Calculated properties

rhombohedral SbN<sub>9</sub> (space group R-3, no. 148)
functional: ωB97X
calculated minimum direct energy gap: 8.145 eV

rhombohedral Lu<sub>2</sub>CCl<sub>2</sub> (space group R-3m, no. 166), external pressure of 4.5 GPa
functional: r2SCAN+rVV10
calculated minimum direct energy gap: 1.213 eV